Computed values

Task: estimate the r²SCAN+rVV10 result for the ligand transfer Cl* + Al(CH3)3 → CH3* + AlCl(CH3)2, which hands CH3 to a top Co atom (originally bonded to 5 Cl) on CoCl₂(10-14) slab (simulation cell with a 1.49 nm² cross-section parallel to the surface).
Answer: C-Co distance at the transition state (a bond that the reaction forms) 2.00 Å, Al-Cl distance at the transition state (a bond that the reaction forms) 2.23 Å, Al-C distance at the transition state (a bond that the reaction breaks) 3.07 Å, Cl-Co distance at the transition state (a bond that the reaction breaks, shorter of two) 2.45 Å, Cl-Co distance at the transition state (a bond that the reaction breaks, longer of two) 2.74 Å and lower bound on the transition state's imaginary frequency 94 cm-1